First-principles data

We ran r2SCAN shifted to the HSE06 gap on MnMg2BaH8 (No. 131) and found that its refractive index at 589 nm (across c) is 2.03 and its refractive index at 589 nm (along c) is 2.08. We ran r2SCAN+rVV10 shifted to the HSE06 gap on C<sub>10</sub>H<sub>24</sub>Br<sub>3</sub>HgN (P-1, no. 2) and found that its refractive index at 589 nm (nearly perpendicular to the bc plane) is 1.72, its refractive index at 589 nm (at 43° from c) is 1.76 and its refractive index at 589 nm (at 30° from b) is 1.79.